Nb$_2$CO in #156
functional: WC
remark: doubtful: it includes the strain energy of another functional's geometry
E$_f$: -0.9 eV per atom

CrDyTeO$_6$ in #163
functional: PBE+U
E$_f$: -2.5 eV per atom

Pb$_3$ScB$_3$ in #160
functional: TPSS
remark: doubtful: it includes the strain energy of another functional's geometry
E$_f$: 0.7 eV per atom

TiHfTe$_4$ in #164
functional: optB88-vdW
remark: doubtful: it includes the strain energy of another functional's geometry
E$_f$: -0.8 eV per atom

Co$_4$HfSc in #216
functional: SevenNet-0 (machine-learned potential)
E$_f$: -0.4 eV per atom

WLaSrNaO$_6$ in #216
functional: PBE
E$_f$: -2.6 eV per atom

Cu$_3$MgO$_4$ in #38
functional: PBEsol
remark: doubtful
E$_f$: -1.0 eV per atom

InGa$_2$P$_2$As in #44
functional: PBEsol+D3(BJ)
remark: doubtful: it includes the strain energy of another functional's geometry
E$_f$: -0.2 eV per atom